Calculated properties

Calculations on TaPt12Al3 in P4/mmm with MS1 yield a density of states within about 0.4 eV of the Fermi level of 0.420 states/eV per atom.
With HSE12, we obtain for a neutral Sr interstitial in Sr3Pd4Sb4 in Pmmm (33-atom cell) a density of states within about 0.4 eV of the Fermi level of 0.208 states/eV per atom.
With HLE16, we obtain for neutral antisite Se on the P sublattice (Se_P) in a sheet of ZnPSeS2 (30-atom cell) (remark: doubtful: the cell, or its vacuum, may be too small for this result) a work function of 6.85 eV.
With PBEsol+DMFT, we obtain for neutral antisite Al on the Cr sublattice (Al_Cr) in TiCrAlC in P-6m2 (32-atom cell) a largest lasting moment of a d shell in the paramagnet of 0.657 μB and a largest instantaneous moment of a d shell of 2.018 μB.